Compound	Case	Theory	Remark	Result
amorphous SiO2 with 4.1 OH groups per square nanometer	reaction O-H* + O-AlMe2* → (O)2AlMe* + CH4 (later ligand exchange; following O-H* + AlMe3 → O-AlMe2* + CH4; the grafted Al is bonded to one O and one OH of the surface), 1.45 nm² cell	ωB97M-V//r²SCAN+rVV10 with a CCSD(T) cluster correction	r2SCAN+rVV10 missed its lab check on barriers; a higher saddle may lie on the way; one patch of a glass that a learned potential made	activation energy Ea 0.69 eV; backward barrier from the adsorbed products 1.74 eV
clean Si(001)-(2×1) under +3.0% biaxial strain	reaction BH3(g) → BH2* + H* (dissociative adsorption) at the two atoms of one dimer (bare Si and bare Si), 2.51 nm² cell	rev-vdW-DF2//r²SCAN+rVV10	r2SCAN+rVV10 missed its lab check on barriers	transition-state energy relative to the adsorbed state 0.06 eV; ETS − E(separated reactants) -1.96 eV; Ea,rev 0.03 eV